First-principles data

Task: estimate the optB88-vdW//rev-vdW-DF2 result for the reaction Ru(PhEt)(chd)* → Ru(cyclo[CH2CHCHCHCHCH])(PhEt)* + H* on Ru(0001) precovered with 7.5 CO per nm² (1.59 nm² cell, PhEt: ethylbenzene, chd: 1,3-cyclohexadiene) (remark: the same calculation in rev-vdW-DF2 missed its lab check on clean surfaces' barriers; any barrier to entering the layer is left out).
Answer: TS energy vs. gas-phase reactant -1.39 eV